HfZrO4 (Pc, No. 7), defect pair of F incorporated on the O sublattice and Sc incorporated on the Hf sublattice, polar orthorhombic phase, Hf and Zr in alternate (001) planes, charge -1, spin 1/2, on the O site with 2 Hf and 1 Zr at a mean 2.11 Å, about C1 symmetry, nucleus: F with 1 Sc at 2.13 Å, 1 Hf at 2.24 Å and 1 Zr at 2.34 Å, part of the defect, 2.34 Å from the atom with the most spin by DFT-HSE06 (remark: in a test radical the isotropic part was over 25% off the all-electron value) => ¹⁹F principal hyperfine coupling constant (smallest in magnitude) 29.1 MHz, ¹⁹F hyperfine A-tensor eigenvalue with the second-largest absolute value 30.3 MHz, largest-magnitude ¹⁹F HFC tensor principal component 45.0 MHz, core-polarization contribution to the isotropic ¹⁹F hyperfine constant -0.69 MHz
gas-phase reaction SiH(CH3)2(N(CH3)2) + H2 → SiH2(CH3)(N(CH3)2) + CH4 by transition-state theory with Eckart tunneling on PW6B95-D3(BJ)//ωB97X-D3(BJ) (remark: the same calculation in ωB97M-V missed its lab check on rates) => log₁₀ of the rate coefficient in cm³ molecule⁻¹ s⁻¹ at 100 °C in the high-pressure limit -49.0, log₁₀ of the rate coefficient in cm³ molecule⁻¹ s⁻¹ at 200 °C in the high-pressure limit -41.5, log₁₀ of the rate coefficient in cm³ molecule⁻¹ s⁻¹ at 300 °C in the high-pressure limit -36.5, log₁₀ of the rate coefficient in cm³ molecule⁻¹ s⁻¹ at 400 °C in the high-pressure limit -33.0